Simulation summary

Crystal; Functional; Remark; Thermochemical threshold energy at 0 K [eV]
gas-phase dissociative electron attachment e⁻ + Hf(NH2)3(NMe2) → Hf(NH2)2(NMe2) + NH2⁻; r2SCAN-D4//ωB97X-D3(BJ); not checked against measurements; 3.81